Calculated properties

Sc2Au3In5 (Cmc21) / r2SCAN meta-GGA / ρλ figure of merit along the worst transport axis: 59.1 ×10⁻¹⁶ Ω m²
HfWSi (Pnma) / r2SCAN meta-GGA / ρλ figure of merit along the worst transport axis: 28.2 ×10⁻¹⁶ Ω m²
LaMg8Al4 (I4/mmm) / r2SCAN meta-GGA / ρλ figure of merit along the worst transport axis: 21.5 ×10⁻¹⁶ Ω m²
ScAu2Zn2 (I4/mmm) / r2SCAN meta-GGA / ρλ figure of merit along the worst transport axis: 16.7 ×10⁻¹⁶ Ω m²
AuSnS2 (R-3m) / r2SCAN+rVV10 / ρλ figure of merit along the worst transport axis: 32.6 ×10⁻¹⁶ Ω m²
Cs3Na2HgF9 (P-3m1) / r2SCAN meta-GGA / ρλ figure of merit along the worst transport axis: 264 ×10⁻¹⁶ Ω m² / current spin polarization: -100 %
YCoGe2 (Cmcm) / r2SCAN meta-GGA / ρλ figure of merit along the worst transport axis: 38.9 ×10⁻¹⁶ Ω m²
Ga2Al2Sn (I4/mmm) / r2SCAN meta-GGA / ρλ figure of merit along the worst transport axis: 15.9 ×10⁻¹⁶ Ω m²
ZrAl2Si (I4/mmm) / r2SCAN meta-GGA / ρλ figure of merit along the worst transport axis: 14.9 ×10⁻¹⁶ Ω m²
LaRhPtIn2 (P4/nmm) / r2SCAN meta-GGA / ρλ figure of merit along the worst transport axis: 27.7 ×10⁻¹⁶ Ω m²
Ca2CuAu4Al3 (P-4m2) / r2SCAN meta-GGA / ρλ figure of merit along the worst transport axis: 23.7 ×10⁻¹⁶ Ω m²
YZr2In (P4/mmm) / r2SCAN meta-GGA / ρλ figure of merit along the worst transport axis: 21.0 ×10⁻¹⁶ Ω m²
Sc4InGa3 (Pmm2) / r2SCAN meta-GGA / ρλ figure of merit along the worst transport axis: 28.0 ×10⁻¹⁶ Ω m² / current spin polarization: 21 %
Y5Ni2As (I4/mcm) / r2SCAN meta-GGA / ρλ figure of merit along the worst transport axis: 35.1 ×10⁻¹⁶ Ω m²
Ca3Pd7Ga2 (R-3m) / r2SCAN meta-GGA / ρλ figure of merit along the worst transport axis: 30.2 ×10⁻¹⁶ Ω m²
SrSc2In3 (P4/mmm) / r2SCAN meta-GGA / ρλ figure of merit along the worst transport axis: 45.8 ×10⁻¹⁶ Ω m²
Ca3ZrTa3N8 (R-3m) / r2SCAN meta-GGA / ρλ figure of merit along the worst transport axis: 32.4 ×10⁻¹⁶ Ω m²
Sr8IrGa2 (C2/m) / r2SCAN meta-GGA / ρλ figure of merit along the worst transport axis: 60.0 ×10⁻¹⁶ Ω m²
CaMgCuAl (C2/m) / r2SCAN meta-GGA / ρλ figure of merit along the worst transport axis: 18.8 ×10⁻¹⁶ Ω m²
Ba5YTe6 (C2/m) / r2SCAN+rVV10 / ρλ figure of merit along the worst transport axis: 65.9 ×10⁻¹⁶ Ω m²
ZrTe3 (Cmcm) / r2SCAN+rVV10 / ρλ figure of merit along the worst transport axis: 349 ×10⁻¹⁶ Ω m²
Y2TaRuSi2 (P-4m2) / r2SCAN meta-GGA / ρλ figure of merit along the worst transport axis: 50.4 ×10⁻¹⁶ Ω m²
Sr2PdZn7 (P-4m2) / r2SCAN meta-GGA / ρλ figure of merit along the worst transport axis: 21.0 ×10⁻¹⁶ Ω m²
Hf3Co2Pd2As4 (Pm) / r2SCAN meta-GGA / ρλ figure of merit along the worst transport axis: 63.1 ×10⁻¹⁶ Ω m² / current spin polarization: -4 %